DFT results

When trigonal BaSr2Cd6N6 [No. 162] is calculated with PET-MAD-S 1.6 (machine-learned potential), the shear modulus (Hill average) is 49.56 GPa, the Young's modulus (Hill average) is 126.3 GPa, the highest zone-centre vibration of the computed cell is 442.9 cm⁻¹, the energy of mixing from SrCd2N2 and BaCd2N2 in the P-3m1 structure is 10.12 meV/atom, the Poisson's ratio (Hill average) is 0.274 and the longitudinal speed of sound in a polycrystal is 4.787 km/s. We ran PBEsol0 on cubic SrTiF6 (strontium fluorotitanate) [No. 225] and found that its calculated widest gap near the Fermi level is 7.752 eV and its calculated gap between filled and empty levels is 7.752 eV. We ran DFT-r2SCAN on Zn substituting for Ga (site 2 of 3) in Ba2In3Ga4Sn [C222] (1 in 12) and found that its substitution energy is 0.15 eV. When rhombohedral ordered Sn0.5Ge0.5 [No. 160] is calculated with DFT-r2SCAN, the lattice constant a is 4.335 Å and the lattice constant c is 74.56 Å. When Cu3Nb2O8 [P-1] is calculated with DFT-PBEsol (remark: not the ground state; doubtful), the spin polarisation near the Fermi level is -8.29 %. When the (010) face of monoclinic Sr3In4Al2 [No. 12] (film thickness 9.7 Å) is calculated with DFT-HSE06 (remark: doubtful: it includes the strain energy of another functional's geometry), the surface energy is 0.78 J/m². We ran PET-OMAD-S (machine-learned potential) on hexagonal SrPd2Al [No. 194] and found that its shear modulus (Hill average) is 26.86 GPa, its Young's modulus (Hill average) is 69.76 GPa, its elastic constant C11 is 123.6 GPa, its elastic constant C12 is 58.70 GPa, its elastic constant C13 is 30.61 GPa and its elastic constant C33 is 68.18 GPa. When Mn substituting for Li (Mn_Li) (12-fold site) in rhombohedral Li8PtO6 [No. 148] (dopant: Mn, 12.5%) is calculated with DFT (LDA), the net spin moment of the cell is 4 μB and the largest spin moment on one atom is 3.376 μB. When the (100) surface of Ir8Rh [I4/mmm] (4.1 Å film) is calculated with HISS, the work function is 4.20 eV. We ran DFT-HSE06 on a 2D form of rhombohedral AlSiTe [No. 166] (1-layer) and found that its electron affinity is 3.19 eV. When Nb2CuAl3 [P63/mmc] is calculated with DFT-PBEsol, the density of states within about 0.4 eV of the Fermi level is 0.368 states/eV per atom. When the (110) face of monoclinic FeCoSb4 [No. 10] (film thickness 11.2 Å) is calculated with DFT-r2SCAN, the net magnetic moment is 0.33 μB per atom.